DFT results

Compound  System  Method  Remark  Stable charge state across the 4H-SiC band gap [e]
O vacancy with added 2 H near the interface of SiO2 on the polar faces of 4H-SiC  d = 5.0 Å into a-SiO₂ from interface 1, 4H-SiC(0001) Si face / a-SiO₂  TASK  one site in one model; shallow levels aren't counted  0.00
C dangling bond (backed by three Si) with the C replaced by P, near the interface of Al₂O₃ on 4H-SiC(0001)  1.1 Å deep in 4H-SiC, interface 2, C-face (000-1) 4H-SiC/Al₂O₃  DFT-r2SCAN  one site in one model; shallow levels aren't counted  0.00